First-principles data

When TiTa2Nb3 in P4/mmm (on the lattice of TiTa2Mo3) is calculated with HSE (remark: without LO-TO splitting), the top zone-centre optical mode is 232 cm⁻¹.

When Ag4Cu2Ga in I4/mmm is calculated with r²SCAN+D3(BJ), the D(E) averaged from about 0.2 eV below to about 0.2 eV above EF is 0.258 states/eV per atom.

When ZrSn2Te6 in C2/m is calculated with DFT-LDA, the cell volume per atom is 30.0 Å³ per atom.

We ran PBEsol+SOC on Zr3Ga in P63/mmc and found that its D(E) averaged from about 0.2 eV below to about 0.2 eV above EF is 0.923 states/eV per atom.

When KLu2FeO6 in R-3 is calculated with GGA-PBEsol (remark: doubtful), the electron effective mass m* is 2.39 m0.

We ran HSE06+D3 on bcc SF6 in Im-3m and found that its lowest optical-branch frequency at the BZ center (negative for an imaginary mode) is -37.29 cm⁻¹.

We ran r²SCAN on NiZnGaAl in F-43m and found that its ΔEf is -0.06 eV per atom.

We ran r²SCAN on Sr3PbO4 in Amm2 (+4.5% biaxial strain in the (100) plane) and found that its longest Pb–X distance (X = first-shell neighbor) is 3.166 Å and its (100) out-of-plane strain is -2.390 %.

When Cd4Hg2S3TeSe2 in Cm (-3.6% biaxial strain in the (001) plane, other dimensions held) is calculated with SevenNet-0 (machine-learned potential), the lowest optical-branch frequency at the BZ center (negative for an imaginary mode) is 10.86 cm⁻¹.

We ran mBEEF on Nb3Au2 in I4/mmm (+2.4% biaxial strain in the (001) plane) and found that its D(E) averaged from about 0.2 eV below to about 0.2 eV above EF is 0.626 states/eV per atom, its strain energy per atom is 17.08 meV atom⁻¹ and its ⟨σ∥⟩ (tension positive) is 6.688 GPa.

We ran DFT-LDA on delafossite LaCuO2 in R-3m (+3% uniaxial strain along [11-20], other dimensions held) and found that its lowest optical-branch frequency at the BZ center (negative for an imaginary mode) is 113.9 cm⁻¹.

When monoclinic indium niobate (at 4 GPa) is calculated with CHGNet 0.3.0 (machine-learned potential), the lowest optical-branch frequency at the BZ center (negative for an imaginary mode) is 101.7 cm⁻¹.

We ran r²SCAN on Zn3HfTi2N6 in C2/m (remark: without LO-TO splitting) and found that its top zone-centre optical mode is 682 cm⁻¹.

When LiNbO3-type zinc metastannate (+2% biaxial strain in the (11-20) plane) is calculated with EV93, the average electronic part of the relative permittivity is 4.511 and the long-wavelength index of refraction (isotropic average) is 2.124.

When Ga4PAsSb2 in Amm2 is calculated with SevenNet-0 (machine-learned potential), the cell volume per atom is 25.8 Å³ per atom.

When B5N4As in I-4 is calculated with r²SCAN, the direction-averaged hole mass mh (harmonic mean) is 0.570 m0, the arithmetic mean of the Voigt and Reuss shear moduli is 277.6 GPa, the Young's modulus E in the Hill approximation is 633.1 GPa, the c11 is 635.0 GPa and the c12 is 96.82 GPa.

When Nb3WO8 in Pm-3m (+1.6% uniaxial strain along [111]) is calculated with SevenNet-l3i5 (machine-learned potential), the strain energy per atom is 0.740 meV atom⁻¹ and the uniaxial normal stress (compression negative) is 1.428 GPa.

When Ag2AlSn in P4/mmm is calculated with MACE-MPA-0 (machine-learned potential) (remark: without LO-TO splitting), the top zone-centre optical mode is 161 cm⁻¹.

When Lu6AlGaN2 in Fm-3m is calculated with optB88-vdW, the cell volume per atom is 19.5 Å³ per atom.

We ran PET-OMAD-S (machine-learned potential) on CuBC4N4 in P-43m (+2.4% biaxial strain in the (111) plane, other dimensions held) and found that its strain energy per atom is 7.571 meV atom⁻¹ and its ⟨σ∥⟩ (tension positive) is 3.130 GPa.

When LaIrPt in Imma is calculated with HSE, the ΔEf is -0.98 eV per atom.

We ran rev-vdW-DF2 on HfTaNbC3 in P3m1 (+2.4% biaxial strain in the (11-20) plane, other dimensions held) and found that its D(E) averaged from about 0.2 eV below to about 0.2 eV above EF is 0.303 states/eV per atom.

When ruthenium monosilicide (RuSi) in Pnma is calculated with GGA-PBEsol, the cell volume per atom is 13.3 Å³ per atom.

We ran r²SCAN+D3(BJ) on chalcopyrite magnesium silicon arsenide (+1.5% biaxial strain in the (001) plane) and found that its strain energy per atom is 2.286 meV atom⁻¹ and its ⟨σ∥⟩ (tension positive) is 1.054 GPa.